Computed values

At the HSE06 level, a Sb dopant on a Ga site (Sb<sub>Ga</sub>) in beta-gallium sesquioxide (on the 4i site with 6 O neighbours at a mean 2.00 Å) (remark: a further charge may be stable) shows a maximum stable charge state of 2 e and a q<sub>min</sub> (lowest stable charge state) of 0.00 e.
At the HSE06 level, a Te dopant on a Sb site (Te<sub>Sb</sub>) in aluminium antimonide (remark: a charge may not be stable; a further charge may be stable; this method missed its lab check) shows a maximum stable charge state of 1 e and a q<sub>min</sub> (lowest stable charge state) of -1 e.
According to HSE06, Ta on Al's site in YAG (Y3Al5O12) (Ia-3d) (on the 16a site with 6 O neighbours at a mean 1.92 Å) has a maximum stable charge state of 2 e.
At the DD-RSH-CAM level, a Zr dopant on a Ga site (Zr<sub>Ga</sub>) in gallium mononitride (remark: a further charge may be stable; this method missed its lab check) shows a maximum stable charge state of 1 e and a q<sub>min</sub> (lowest stable charge state) of 0.00 e.
According to DD-RSH-CAM, a P dopant on a Te site (P<sub>Te</sub>) in zinc telluride (remark: this method missed its lab check) has a maximum stable charge state of 0.00 e and a q<sub>min</sub> (lowest stable charge state) of -1 e.
According to DD-RSH-CAM, a W dopant on a Hf site (W<sub>Hf</sub>) in monoclinic hafnium(IV) oxide (P2<sub>1</sub>/c, no. 14) (remark: a further charge may be stable) has a maximum stable charge state of 2 e and a q<sub>min</sub> (lowest stable charge state) of -2 e.
At the r2SCAN with HSE06 band edges level, a Fe dopant on a B site (Fe<sub>B</sub>) in c-boron nitride (remark: this method missed its lab check) shows a maximum stable charge state of 1 e.
According to r2SCAN with HSE06 band edges, substitutional Hf (Hf<sub>Ge</sub>) in germanium (remark: a charge may not be stable; a further charge may be stable; this method missed its lab check) has a maximum stable charge state of 0.00 e and a q<sub>min</sub> (lowest stable charge state) of -1 e.
According to HSE06, a Re dopant on a Zr site (Re<sub>Zr</sub>) in baddeleyite (zirconium(IV) oxide) has a maximum stable charge state of 3 e and a q<sub>min</sub> (lowest stable charge state) of -1 e.
According to HSE06, a Ca dopant on a Si site (Ca<sub>Si</sub>) in zinc-blende GeSi (F-43m, no. 216) has a maximum stable charge state of 1 e and a q<sub>min</sub> (lowest stable charge state) of -2 e.
At the DD-RSH-CAM level, an Ir dopant on a Zn site (Ir<sub>Zn</sub>) in IGZO (R3m, no. 160) (remark: a further charge may be stable) shows a maximum stable charge state of 3 e and a q<sub>min</sub> (lowest stable charge state) of 0.00 e.
According to r2SCAN with HSE06 band edges, Zn on In's site in InAl7N8 (Cm) (an ordered alloy) (remark: a further charge may be stable; this method missed its lab check) has a maximum stable charge state of 0.00 e and a q<sub>min</sub> (lowest stable charge state) of -1 e.